{"formula": "WSi2", "sg": "#139", "case": "W vacancy hopping, self-diffusion", "xc": "RPBE on r2SCAN geometries", "remark": "not checked against measurements; a structure wasn't relaxed in its final electronic state; activation energies built on it missed their lab check", "migration barrier (within the (001) plane) [eV]": 6.60, "upper bound on the migration barrier (in all three dimensions) [eV]": 9.37}
{"formula": "β-Ga2O3", "sg": "#12", "case": "Au replacing Ga (Au_Ga), octahedral Ga site, charge +2", "xc": "DFT-r2SCAN", "distance from Au to O (the nearest O) [Å]": 1.99, "stretching force constant between Au and O (the nearest O) [eV/Å²]": 15.3, "distance from Au to O (the 2nd to 4th nearest O) [Å]": 2.00, "stretching force constant between Au and O (the 2nd to 4th nearest O) [eV/Å²]": 14.2, "distance from Au to O (the 5th to 6th nearest O) [Å]": 2.03, "stretching force constant between Au and O (the 5th to 6th nearest O) [eV/Å²]": 12.1}
{"formula": "C interstitial at the asymmetric Σ33 (-2 -13 5)/(-3 -3 2) grain boundary in bcc Mo (misorientation angle 33.6°)", "case": "site ranked 24 of 76 from the most stable by a learned potential, 0.72 solute atoms per nm²", "xc": "DFT-r2SCAN", "shortest C-Mo distance [Å]": 2.08, "Bader charge of the C solute [e]": -1.53, "Voronoi volume of the C solute [Å³]": 9.9}
{"formula": "fourth transition state in the aqueous cleavage of the Si-N bond of Si(NH2)2F-NHSiH3 (a cluster model of silicon nitride) by F⁻", "case": "2 further explicit waters, etchant at 1 mol/L, associative path; at this point: H transfer", "xc": "ωB97M-V/SMD//B3LYP-D4", "Si-N Wiberg bond order (bond to the leaving group)": 0.47, "intrinsic atomic orbital charge on the central Si [e]": 1.81, "intrinsic atomic orbital charge on the leaving N [e]": -1.03}
{"formula": "N_O in amorphous In-Ga-Zn-O (In:Ga:Zn = 1:1:4)", "case": "at an O site originally bonded to Ga at 1.84 Å, Ga at 1.88 Å, Zn at 2.02 Å, Zn at 2.25 Å, Fermi level at the conduction band minimum, against ½N2 and ½O2", "xc": "HISS", "remark": "a learned potential made the glass; not checked against measurements, and a related check on crystals missed; a single hole may be bound too weakly; one site in one model", "formation energy (charge 0) [eV]": 4.66}
{"formula": "gaseous GaH2(NMe3)", "case": "name: dihydrido(trimethylamine)gallium", "xc": "ωB97X-D3(BJ)", "Hirshfeld charge on the Ga atom [e]": 0.05, "Hirshfeld charge on each lone H on the central Ga [e]": -0.16, "Hirshfeld charge on the trimethylamine ligand [e]": 0.27, "Hirshfeld spin population on the Ga atom": 0.76, "Hirshfeld spin population on each lone H on the central Ga": 0.07, "Hirshfeld spin population on the trimethylamine ligand": 0.1}
{"formula": "Ni(C2H4)Cl(ads) → NiCl(ads) + C2H4(ads) on mixed-terminated (Al/Ni) NiAl(110)", "xc": "optB88-vdW//rev-vdW-DF2", "remark": "this method puts whole depositions too far uphill", "reaction energy (each species adsorbed separately) [eV]": 0.74}
{"formula": "gas-phase dissociative ionization e⁻ + SiF2(NEtMe) → SiF(NEtMe)⁺ + F + 2 e⁻", "xc": "ωB97M-V//ωB97X-D3(BJ)", "remark": "not checked against measurements", "thermochemical threshold energy at 0 K [eV]": 12.93}
{"formula": "amorphous phase of In-Ga-Zn-O with 2:1:1 cation stoichiometry", "case": "O atom (bonded to 2 In and 1 Ga at 1.86 to 2.40 Å), defect-free, quenched sample 4", "xc": "HSE06 on r2SCAN geometries", "remark": "such values missed their lab check; a learned potential made the glass", "quadrupole coupling C_Q of ¹⁷O [MHz]": 5.65}
{"formula": "Si36O75H6 model of amorphous SiO2 with a 1:6 OH-to-Si ratio", "case": "reaction Si-O + H2O → Si-OH + H-O of one molecule with one Si-O bond, at one 1.62 Å bond picked as typical, with the attacked Si bonded to 4 O, and the leaving O to 2 Si at an angle of 142° to the bond, in the product", "xc": "r2SCAN+rVV10", "remark": "the glass is a bond-switching model", "distance from the attacked Si to the leaving O [Å]": 3.02, "distance from the attacked Si to the molecule's O [Å]": 1.63, "distance from the molecule's O to the transferred H [Å]": 1.64, "distance from the leaving O to the transferred H [Å]": 0.99}
{"formula": "silicon (100) surface (2×1) whose dimers each carry one hydrogen atom and one OH group, with all the groups on the same side of the row", "case": "C atom (in a molecule with no bond to the surface; bonded to H and 2 O) of intact adsorbed HCOOH, coverage 0.85 per nm²", "xc": "r2SCAN on r2SCAN+rVV10 geometries", "remark": "at best metastable, as a reacted form is lower", "Bader charge of C (ground state) [e]": 1.69}
{"formula": "slab model of the monoclinic ZrO2 (011) surface (P21/c, free-standing, 7 cation layers)", "case": "bare", "xc": "r2SCAN+rVV10", "remark": "not checked against measurements", "surface energy (mean of both faces) [J/m²]": 1.95, "energy relative to the bulk monoclinic (P21/c) phase [meV per cation]": 659.6, "magnitude of the difference between its faces' vacuum levels [eV]": 0.39}